First-principles data

BaSeF in C2/m | r²SCAN+rVV10 | density: 5.40 g/cm³ | energy above competing phases: -15 meV/atom | cohesive energy: 4.89 eV/atom
Cs2PtBi2 in Cmmm | GGA-PBE | density: 6.88 g/cm³ | energy above competing phases: 38 meV/atom | cohesive energy: 2.75 eV/atom | states at Fermi level: 1.00 per eV per atom
Mn3FeSb4 in P-3m1, double counting: fixed, kelvin: 600 | PBEsol+DMFT at 600 K with a fixed double counting, paramagnetic | paramagnet's gap by DMFT: 0.0 eV | paramagnet's largest lasting local moment along one axis by DMFT: 3.4 μB | largest instantaneous local moment along one axis by DMFT: 3.60 μB
SrMnO2 in C2/m | r²SCAN+U | volume: 13.8 Å³/atom
ScPt2Sn2 in P21/m | r2SCAN meta-GGA | volume: 20.6 Å³/atom
BaCrSe2 in Pmmn | r2SCAN meta-GGA (remark: the magnetic order is undecided) | net moment: 1.00 μB/atom
RbAuC2 in P4/mmm | r2SCAN meta-GGA | electronic permittivity by r2SCAN: 3.75
chalcopyrite ZnSiN2 | r²SCANh | energy of formation: -0.98 eV/atom
LaP3O9 in C2221 | r2SCAN meta-GGA | density: 3.42 g/cm³ | energy above competing phases: -10 meV/atom | cohesive energy: 5.78 eV/atom; vs measured: LaP3O9 (amorphous): density = 3.26 g/cm³ (melt-quenched glass)
LiPtIn2 in Cmcm | r2SCAN meta-GGA | calculated band gap: 0.00 eV
BAsH2 in P213 | r2SCAN meta-GGA | net moment: 0.00 μB/atom
LuAgCu4S4 in P2/c | HSE06 hybrid DFT | calculated band gap: 1.77 eV
Fe2VS4 in Cc | r²SCAN+rVV10 | density: 4.16 g/cm³ | energy above competing phases: 43 meV/atom | cohesive energy: 4.64 eV/atom
CaNi3ZnGe in P-62m | r2SCAN meta-GGA | volume: 14.7 Å³/atom
La2YbO4 in R-3m | GGA-PBE | energy of formation: -3.15 eV/atom
KNaEuTaO5 in P4/nmm | r2SCAN meta-GGA | net moment: 0.00 μB/atom